NdPtSn in Pnma, #62 by r²SCAN → mean interband ε2 from 800 to 2500 nm 25